Crystal, Symmetry, System, Functional, Remark, Result
rhombohedral lanthanum aluminium oxide, "R-3c, No. 167", sheared by +2.25% between the [1-100] and [11-20] axes, DFT (PBEsol), -, E_strain 1.459 meV/atom; shear component of the stress tensor 2.322 GPa
TaNb3Sn2, "Amm2, No. 38", -, DFT (PBEsol), without LO-TO splitting, highest optical phonon frequency at Γ 216 cm-1
GeSi8C, "R3m, No. 160", at the lattice parameters of SnSi8C, HSE06 hybrid DFT, -, calculated electronic band gap 0.0 eV
Zr4FeNi, "P4/mmm, No. 123", -, HSE06 hybrid DFT, doubtful, volume per atom 19 Å³ per atom